Ba5 Br2 Ge2 (space group Cmce) | r2SCAN+rVV10 | formation energy from the elements -1.26 eV atom⁻¹